We ran PET-OMAD-S (machine-learned potential) on the (001) Pt surface [#225] (9.8 Å thick film) and found that its surface energy σ is 2.06 J/m2. As measured, Pt (Fm-3m) has a mean surface energy of 2.28 J/m² (solid at melting point).
When the (10-10) PbSn2SSe2 surface [#164] (7.3 Å thick film) is calculated with PET-OMat-S (machine-learned potential), the surface energy σ is 0.27 J/m2.
When the (110) tetragonal SiS2 surface [#122] (13.3 Å thick film) is calculated with PBE (remark: doubtful: it includes the strain energy of another functional's geometry), the surface energy σ is 0.57 J/m2.
When the (010) surface of Mg2CdO3 [Immm] (4.5 Å film) is calculated with MACE-MPA-0 (machine-learned potential), the surface energy σ is 0.57 J/m2.
When the (100) ordered PdGe0.5Si0.5 surface [#4] (4.9 Å thick film) is calculated with PBEsol, the surface energy σ is 0.76 J/m2.
When the (100) CoNiAl2 surface [#51] (4.0 Å thick film) is calculated with r²SCAN (remark: doubtful: it includes the strain energy of another functional's geometry), the surface energy σ is 2.11 J/m2.
When the (100) surface of MgHg4S5 [I-4m2] (4.1 Å film) is calculated with MACE-MPA-0 (machine-learned potential), the surface energy σ is 0.16 J/m2.
We ran PW91 on the (110) CuP2 surface [#14] (10.6 Å thick film) (remark: doubtful: it includes the strain energy of another functional's geometry) and found that its surface energy σ is 0.66 J/m2.
We ran PBEsol on the (001) B32 NaTl surface (5.8 Å thick film) (remark: doubtful: it includes the strain energy of another functional's geometry) and found that its surface energy σ is 0.45 J/m2.
When the (001) MgPb surface [#12] (21.4 Å thick film) is calculated with EAM (force field), the surface energy σ is 0.54 J/m2.
We ran PBE on the (11-20) GaAlAsSb surface [#160] (6.2 Å thick film) (remark: doubtful: it includes the strain energy of another functional's geometry) and found that its surface energy σ is 0.54 J/m2.
We ran r2SCAN+rVV10 on the (100) ordered Mg0.2Zn0.8S surface [#82] (12.8 Å thick film) (remark: doubtful: it includes the strain energy of another functional's geometry) and found that its surface energy σ is 1.17 J/m2.